Within hybrid DFT (HSE06), rhombohedral Cs<sub>2</sub>Ga<sub>2</sub>Cl<sub>3</sub>F<sub>3</sub> in R3m, rhombohedral is found to have a theoretical band gap E<sub>g</sub> of 4.17 eV.
Within HSE06@PBE, WMo2S6 in Cm is found to have a theoretical band gap E<sub>g</sub> of 1.31 eV.
orthorhombic GaAl<sub>3</sub>PSb<sub>3</sub> in Amm2, orthorhombic was studied in PBE0, where its theoretical band gap E<sub>g</sub> equals 1.49 eV.
Within revPBE, tetragonal SnGeTe<sub>2</sub> in P4/mmm, tetragonal is found to have a theoretical band gap E<sub>g</sub> of 0.00 eV.
orthorhombic MgCd<sub>3</sub>O<sub>4</sub> in Amm2, orthorhombic was studied in DFT-PBE, where its theoretical band gap E<sub>g</sub> equals 0.36 eV.
The (100) surface of tetragonal zirconia (ZrO<sub>2</sub>) in P4<sub>2</sub>/nmc, tetragonal (slab thickness = 5.4 Å) was studied in HSE06@PBE, where its theoretical band gap E<sub>g</sub> equals 4.50 eV. As measured, bulk ZrO2 (tetragonal, P42/nmc) has a band gap of 5.8 eV.
Within r²SCAN+D3(BJ)-ATM, cubic silver sulfide (Ag<sub>2</sub>S) in Pn-3m, cubic is found to have a theoretical band gap E<sub>g</sub> of 1.95 eV. When Ag2S (α, acanthite, P21/c) is measured, the band gap is 0.9 eV (300 K, direct).
Within PW91, cubic perovskite cesium lead fluoride is found to have a theoretical band gap E<sub>g</sub> of 2.96 eV.
Within hybrid DFT (HSE06), a sheet of Nb2Te3S is found to have a theoretical band gap E<sub>g</sub> of 0.00 eV.
The (100) surface of monoclinic HfNbNO<sub>3</sub> in P2<sub>1</sub>, monoclinic (slab thickness = 5.0 Å) was studied in PBE0@PBE, where its theoretical band gap E<sub>g</sub> equals 4.53 eV.
Within DFT-PBEsol, monoclinic HfGeSiN<sub>4</sub> in Cc, monoclinic is found to have a theoretical band gap E<sub>g</sub> of 1.44 eV.
Within HSEsol, the (110) surface of ScAlN2 in P4/mmm (6.5 Å film) is found to have a theoretical band gap E<sub>g</sub> of 2.27 eV.